| Crystal | Symmetry | Case | Method | Remark | Result |
|---|---|---|---|---|---|
| Cu2GaInSe4 | I-4, tetragonal | -1.2% equibiaxial strain in (001) | PET-OMat-S (machine-learned potential) | - | volume 23.7 Å³ per atom |
| W6AlSiC4 | P-6m2, hexagonal | - | PET-MAD-S 1.6 (machine-learned potential) | - | bulk modulus 257 GPa |
| HfSn2O6 | P-3m1 | - | DFT-LDA | - | hole mass (harmonic mean over directions) 1.319 m_e |
| vacancy-ordered double perovskite rubidium hexabromostannate | - | - | PET-OMat-S+D3(BJ) (machine-learned potential) | - | formation energy -1.51 eV per atom |
| Y2Sc3InN6 | P3m1, trigonal | - | B3LYP | - | theoretical band gap 1.85 eV |
| calcium peroxide | I4/mmm, tetragonal | - | DFT-LDA | doubtful | hole mass (harmonic mean over directions) 1.875 m_e |
| YScAlN3 | Imm2, orthorhombic | - | GGA-PBEsol | - | lowest optical phonon at the zone centre (negative if imaginary) -218.9 cm⁻¹ |
| GeSi11 | Cm, monoclinic | - | GGA-PBEsol | doubtful: it includes the strain energy of another functional's geometry | formation energy 0.01 eV per atom |
| CoRu2NiSi4 | Pm, monoclinic | - | GGA-PBEsol | - | density of states within about 0.2 eV of the Fermi level 0.360 states/eV per atom; spin polarisation near the Fermi level -1.49 %; largest spin moment on one atom 0.175 μB |
| InV3O8 | Pnnm, orthorhombic | - | PBE+U | - | net magnetic moment 0.17 μB per atom |
| TaNbSb2 | Imm2, orthorhombic | - | PBE0 | - | theoretical band gap 0.00 eV |
| InAl | Cmmm, orthorhombic | - | r2SCAN meta-GGA | - | density of states within about 0.2 eV of the Fermi level 0.439 states/eV per atom; mean Fermi velocity 15.37 10⁵ m/s |